Simulation summary

When Ge impurity in strained Si(001) under Sb (ε = −3%, Δμ_Sb = −0.12 eV) is calculated with r2SCAN meta-GGA, the E$_{surf}$ is 0.468 J m⁻², the clearing chemical potential is -0.983 eV, the distance in chemical potential to a phase boundary is 0.86 eV and the energy change upon segregation ΔE$_{seg}$ is -0.0436 eV.